compound  space group  case  functional  remark  result
Hf2Zr2C3  #2  (001) face, slab thickness = 5.6 Å  r2SCAN  -  density of states within about 0.2 eV of the Fermi level 0.721 states/eV per atom
TiNbMoZn  #99  (110) face, slab thickness = 4.6 Å  BEEF-vdW  doubtful: it includes the strain energy of another functional's geometry  surface energy 2.06 J/m2
Cs2Rb2HgBi2  #166  substitutional tin on the bismuth site (SnBi), 1 of 8 replaced  PET-OMat-S+D3(BJ) (machine-learned potential)  -  substitution energy 0.75 eV
Ga4NP2As  #115  neutral arsenic monovacancy (VAs), 32 atoms per supercell, pure elements as reference  PBEsol+D3  doubtful: it includes the strain energy of another functional's geometry  formation energy 2.57 eV
Hf6ZnSn2  #189  (10-10) face, slab thickness = 19.8 Å  PBEsol  -  density of states within about 0.2 eV of the Fermi level 0.960 states/eV per atom
YZrAs  #139  (100) face, slab thickness = 8.1 Å  HSE06  -  work function 3.49 eV
HfCo3Al2  #164  neutral cobalt monovacancy (VCo) (next to 4 Al and 4 Hf), 36 atoms per supercell  r2SCAN  doubtful  density of states within about 0.4 eV of the Fermi level 0.387 states/eV per atom; spin polarisation near the Fermi level 34.90 %; net spin moment of the cell 4.472 μB; largest spin moment on one atom 1.086 μB
NaAgAl2Se4  #82  -  B1WC  doubtful: the cell and its end members may not have kept one structure  energy of mixing from AgAlSe2 and NaAlSe2 in the I-42d structure 17.01 meV/atom
BaSrMnO4  I4mm  La substituting for Sr, 1 in 4  r²SCAN+rVV10  -  net spin moment of the cell 1 μB; largest spin moment on one atom 3.031 μB
Al4PAsSb2  P3m1  (11-20) surface, 10.3 Å film  HISS  -  ionization potential 5.57 eV
ScNi2Al3  #194  neutral antisite aluminum on the nickel sublattice (AlNi), 48 atoms per supercell, pure elements as reference  r²SCAN+rVV10  -  formation energy 1.15 eV
USeO5  #11  -  HISS  -  calculated band gap 5.15 eV
MgZrIrCo  #216  substitutional platinum on the cobalt site (PtCo), 1 of 8 replaced  PBEsol+DMFT  -  largest lasting moment of a d shell in the paramagnet 0.502 μB; largest instantaneous moment of a d shell 1.490 μB
Hf4TiZn5  #123  (110) face, slab thickness = 4.6 Å  r2SCAN  doubtful: the cell's symmetry or starting geometry may have kept it from a lower structure  mean distance to the nearest neighbour 2.733 Å; distance between the film's outermost nuclei 2.991 Å; shortest distance between two atoms 2.660 Å
MnPd14Ga  P4/mmm  Cd substituting for Pd (site 2 of 5), 1 in 28  HISS  doubtful  net spin moment of the cell 15.8 μB
Y3RuNi2  #123  (101) face, slab thickness = 12.7 Å  SOGGA  -  density of states within about 0.2 eV of the Fermi level 0.720 states/eV per atom